Computed values

Within DFT (PBEsol), a (010)-oriented Al3Ga2P4As surface (space group Imm2) (7.8 Å film) is found to have an ionisation energy of 5.50 eV.
LaCa3Sr2Te6 (space group C2/m) was studied in DFT (r2SCAN), where its cell parameter a equals 20.03 Å, its lattice parameter b equals 4.580 Å and its lattice parameter c equals 9.210 Å.
a (10-11)-oriented Zn2MgN2 surface (space group P-3m1) (5.1 Å film) was studied in optPBE-vdW, where its electron affinity equals 3.74 eV.
Within DFT (PBEsol), neutral Pt on the B site in Pt8CaSrB2 (space group P-31m) (36-atom cell) is found to have a near-Fermi-level density of states (DOS, window half-width ≈ 0.4 eV) of 0.524 states/eV per atom.
An As substitutional on N (next to 4 Al) in Al3Ga2N4P (space group I-4m2) (12.5% As) was studied in hybrid DFT (HSE06), where its calculated widest gap in the density of states around EF equals 0.382 eV and its calculated energy gap between occupied and unoccupied states equals 0.382 eV.
A neutral B interstitial in InZr2C (space group R-3m) (52-atom cell) was studied in DFT (PBEsol), where its near-Fermi-level density of states (DOS, window half-width ≈ 0.4 eV) equals 0.349 states/eV per atom.
MnIn2SnO6 (space group R-3) was studied in N12 (remark: not the ground state), where its near-Fermi-level density of states (DOS, window half-width ≈ 0.4 eV) equals 0.168 states/eV per atom, its spin polarization P close to the Fermi level equals 94.68 % and its maximum site-projected spin moment equals 4.403 Bohr magnetons.
a (101)-oriented Zn2Cu4Y surface (space group I4/mmm) (7.8 Å film) was studied in DFT (PBEsol), where its specific surface energy equals 1.66 J/m^2.
Within DFT (PBEsol), a neutral Mg vacancy in Mg2IrSi2 (space group P4/mbm) (40-atom cell, from the pure elements) is found to have a defect formation enthalpy ΔHf of 1.71 eV.
A neutral Xe interstitial in YSr2S3 (space group P-3m1) (24-atom cell, from the pure elements) was studied in PET-OMAD-S (machine-learned potential), where its defect formation enthalpy ΔHf equals 7.41 eV.
Within DFT (r2SCAN), a (001)-oriented Al2CoHf surface (space group Cmcm) (6.6 Å film) is found to have a calculated bandgap energy of 0.00 eV.
Ru3Ir (space group P-6m2) was studied in r2SCAN+SOC, where its near-Fermi-level density of states (DOS, window half-width ≈ 0.4 eV) equals 0.813 states/eV per atom.
Within PET-OMat-S (machine-learned potential), RhNaRb2Cl6 (space group P-3m1) is found to have a formation energy per atom of -1.61 eV/atom.
Within DFT-LDA, the (100) facet of Ni3Si (trinickel silicide) (space group I4/mmm) (3.5 Å film) is found to have a work function Φ of 4.75 eV.
Within DFT (r2SCAN), Si substituting for Ga in Nb3GaC2 (space group P63/mmc) (1 in 8) is found to have a cell parameter a of 3.120 Å, a lattice parameter c of 18.90 Å, a mean dopant-site bond length (CN = 12) of 2.949 Å and a relative change in volume per atom of -0.449 %.
Within hybrid DFT (HSE06), a neutral Cu interstitial in Pt5SSe4Te5 (space group P3m1) (45-atom cell, from the pure elements) (remark: doubtful: it includes the strain energy of another functional's geometry) is found to have a defect formation enthalpy ΔHf of 0.91 eV.